We ran DFT (PBEsol) on ordered In0.5Ga2.5BP4 (R3m) (remark: doubtful: the gap is so narrow that the bands may be crossed or inverted) and found that its calculated band-gap energy is 0.02 eV.